First-principles data

- Y4AuTe2S (P2/m): r2SCAN+rVV10 C11 119 GPa, C12 41.0 GPa, C13 51.5 GPa, C22 119 GPa, C23 53.8 GPa, C33 104 GPa